amorphous HfO$_{2}$ sandwiched between TaN(001) electrodes with 4.8 additional O atoms/nm², Ta atom (bonded to 5 N at 2.17 to 2.27 Å and 1 Ta at 2.85 Å; 2.1 Å from the defect's centre; 4.5 Å into the electrode from the electrode's outer plane) at an N vacancy (4.4 Å into the electrode from the electrode's outer plane) in a stack
functional: LAK ΔSCF on r2SCAN geometries
remark: atoms' shifts narrowly missed their lab check; one small model of the interface; the stack has a lower, rebuilt form
difference of the Ta 4f binding energy from that of gaseous TaF5 (the solid's counted from the Fermi level, and the gas's from the vacuum level): -12.08 eV
core-level Ta 4f binding-energy shift (relative to the mean line inside the electrode without the defect): -0.30 eV